{"formula": "near-interface Ga vacancy, Si₃N₄ on the polar faces of Al₀.₂₅Ga₀.₇₅N", "case": "3.9 Å into the Al0.25Ga0.75N from interface 2, the N face, (000-1), of Al0.25Ga0.75N against Si3N4, at a site bonded to 4 N", "xc": "hybrid DFT (HSE06)", "remark": "one site in one model; a metastable level; the defect moves or rebonds away from this site; this method missed its lab check; includes rebonding", "vertical level above valence band of Al0.25Ga0.75N (charge +2 to +1) [eV]": 2.96, "relaxation energy after the vertical transition (charge +2 to +1) [eV]": 2.14, "mass-weighted displacement ΔQ between the charge states (+2/+1) [amu^½ Å]": 11.9}